As–Sr pair (neutral atoms, isolated), lowest unrestricted SCF solution located by scalar-relativistic r2SCAN → net number of unpaired spins (2.4 Å apart) 1
Si–Ti pair (neutral atoms, isolated), lowest unrestricted SCF solution located by scalar-relativistic r2SCAN → net number of unpaired spins (0.15 Å apart) 2, net number of unpaired spins (0.2 Å apart) 2, net number of unpaired spins (0.25 Å apart) 2, net number of unpaired spins (0.35 Å apart) 2, net number of unpaired spins (0.4 Å apart) 2, net number of unpaired spins (0.45 Å apart) 2
an isolated pair of neutral I and Ta atoms, lowest electronic state found, spin-unrestricted by scalar-relativistic CCSD(T) (remark: less sure, as one determinant describes the pair poorly; unlike r2SCAN's) → net number of unpaired spins (2 Å apart) 2, net number of unpaired spins (2.4 Å apart) 2
O–Ca pair (neutral atoms, isolated), lowest unrestricted SCF solution located by scalar-relativistic MP2 (remark: unlike r2SCAN's) → net number of unpaired spins (0.125 Å apart) 2, net number of unpaired spins (0.15 Å apart) 2, net number of unpaired spins (0.2 Å apart) 2, net number of unpaired spins (0.25 Å apart) 2, net number of unpaired spins (0.3 Å apart) 2, net number of unpaired spins (0.35 Å apart) 2
Mo–In pair (neutral atoms, isolated), lowest unrestricted SCF solution located by scalar-relativistic Hartree-Fock (remark: unlike r2SCAN's) → net number of unpaired spins (1.1 Å apart) 3, net number of unpaired spins (1.2 Å apart) 3, net number of unpaired spins (1.4 Å apart) 3, net number of unpaired spins (1.8 Å apart) 5, net number of unpaired spins (2.4 Å apart) 7, net number of unpaired spins (2.6 Å apart) 7
Al–Rh pair (neutral atoms, isolated), lowest unrestricted SCF solution located by scalar-relativistic CCSD(T) (remark: unlike r2SCAN's) → net number of unpaired spins (0.4 Å apart) 0.00, net number of unpaired spins (0.45 Å apart) 0.00, net number of unpaired spins (0.5 Å apart) 0.00, net number of unpaired spins (1 Å apart) 0.00
Be–Ta pair (neutral atoms, isolated), lowest unrestricted SCF solution located by scalar-relativistic r2SCAN → net number of unpaired spins (1.6 Å apart) 1, net number of unpaired spins (1.8 Å apart) 5, net number of unpaired spins (2 Å apart) 5, net number of unpaired spins (2.2 Å apart) 5
Zn–Re pair (neutral atoms, isolated), lowest unrestricted SCF solution located by scalar-relativistic Hartree-Fock (remark: unlike r2SCAN's) → net number of unpaired spins (0.7 Å apart) 3, net number of unpaired spins (0.8 Å apart) 3, net number of unpaired spins (0.9 Å apart) 3, net number of unpaired spins (1 Å apart) 3, net number of unpaired spins (1.1 Å apart) 3, net number of unpaired spins (1.3 Å apart) 3
an isolated pair of neutral Be and K atoms, lowest electronic state found, spin-unrestricted by scalar-relativistic r2SCAN → net number of unpaired spins (0.7 Å apart) 3, net number of unpaired spins (0.8 Å apart) 1, net number of unpaired spins (0.9 Å apart) 1, net number of unpaired spins (1 Å apart) 1, net number of unpaired spins (1.1 Å apart) 3, net number of unpaired spins (1.2 Å apart) 3
P–Ge pair (neutral atoms, isolated), lowest unrestricted SCF solution located by scalar-relativistic r2SCAN → net number of unpaired spins (0.2 Å apart) 3, net number of unpaired spins (0.25 Å apart) 3, net number of unpaired spins (0.3 Å apart) 3, net number of unpaired spins (0.35 Å apart) 3, net number of unpaired spins (0.4 Å apart) 3, net number of unpaired spins (0.45 Å apart) 1
an isolated pair of neutral K and W atoms, lowest electronic state found, spin-unrestricted by scalar-relativistic r2SCAN → net number of unpaired spins (0.3 Å apart) 1, net number of unpaired spins (0.35 Å apart) 1, net number of unpaired spins (0.4 Å apart) 1, net number of unpaired spins (0.45 Å apart) 1, net number of unpaired spins (0.5 Å apart) 1, net number of unpaired spins (0.6 Å apart) 1
Ti–Kr pair (neutral atoms, isolated), lowest unrestricted SCF solution located by scalar-relativistic CCSD(T) (remark: unlike r2SCAN's) → net number of unpaired spins (2.6 Å apart) 2, net number of unpaired spins (2.8 Å apart) 2, net number of unpaired spins (3 Å apart) 2
Al–As pair (neutral atoms, isolated), lowest unrestricted SCF solution located by scalar-relativistic PBE0 (remark: unlike r2SCAN's) → net number of unpaired spins (0.3 Å apart) 0.00
Cu–Cd pair (neutral atoms, isolated), lowest unrestricted SCF solution located by scalar-relativistic CCSD(T) (remark: unlike r2SCAN's) → net number of unpaired spins (0.8 Å apart) 1
Ti–Y pair (neutral atoms, isolated), lowest unrestricted SCF solution located by scalar-relativistic r2SCAN → net number of unpaired spins (2 Å apart) 5
Na–Br pair (neutral atoms, isolated), lowest unrestricted SCF solution located by scalar-relativistic CCSD(T) (remark: unlike r2SCAN's) → net number of unpaired spins (0.3 Å apart) 0.00
an isolated pair of neutral Mn and Re atoms, lowest electronic state found, spin-unrestricted by scalar-relativistic r2SCAN → net number of unpaired spins (0.3 Å apart) 4, net number of unpaired spins (0.35 Å apart) 4, net number of unpaired spins (0.4 Å apart) 0.00, net number of unpaired spins (0.45 Å apart) 2, net number of unpaired spins (0.5 Å apart) 4, net number of unpaired spins (0.6 Å apart) 4
Zr–Pb pair (neutral atoms, isolated), lowest unrestricted SCF solution located by scalar-relativistic r2SCAN → net number of unpaired spins (0.35 Å apart) 0.00, net number of unpaired spins (0.4 Å apart) 4, net number of unpaired spins (0.45 Å apart) 6, net number of unpaired spins (0.6 Å apart) 2, net number of unpaired spins (0.7 Å apart) 2, net number of unpaired spins (0.8 Å apart) 2
an isolated pair of neutral Ru and Te atoms, lowest electronic state found, spin-unrestricted by scalar-relativistic CCSD(T) (remark: unlike r2SCAN's) → net number of unpaired spins (1.8 Å apart) 0.00
an isolated pair of neutral O and Rb atoms, lowest electronic state found, spin-unrestricted by scalar-relativistic r2SCAN → net number of unpaired spins (1 Å apart) 1, net number of unpaired spins (1.1 Å apart) 1, net number of unpaired spins (1.2 Å apart) 1, net number of unpaired spins (1.3 Å apart) 1, net number of unpaired spins (1.4 Å apart) 1, net number of unpaired spins (1.5 Å apart) 1
Li–Cs pair (neutral atoms, isolated), lowest unrestricted SCF solution located by scalar-relativistic r2SCAN → net number of unpaired spins (0.1 Å apart) 0.00, net number of unpaired spins (0.125 Å apart) 2, net number of unpaired spins (0.15 Å apart) 2, net number of unpaired spins (0.2 Å apart) 2, net number of unpaired spins (0.25 Å apart) 2, net number of unpaired spins (0.3 Å apart) 2
an isolated pair of neutral Si and Zr atoms, lowest electronic state found, spin-unrestricted by scalar-relativistic r2SCAN (remark: spin-contaminated, so the true ground state's may differ) → net number of unpaired spins (2.2 Å apart) 0.00
Mg–K pair (neutral atoms, isolated), lowest unrestricted SCF solution located by scalar-relativistic r2SCAN → net number of unpaired spins (2.6 Å apart) 1, net number of unpaired spins (2.8 Å apart) 1, net number of unpaired spins (3 Å apart) 1, net number of unpaired spins (3.25 Å apart) 1, net number of unpaired spins (3.5 Å apart) 1
Sr–Pt pair (neutral atoms, isolated), lowest unrestricted SCF solution located by scalar-relativistic r2SCAN → net number of unpaired spins (0.35 Å apart) 4, net number of unpaired spins (0.4 Å apart) 4, net number of unpaired spins (0.5 Å apart) 2, net number of unpaired spins (0.6 Å apart) 2, net number of unpaired spins (0.7 Å apart) 2, net number of unpaired spins (0.8 Å apart) 0.00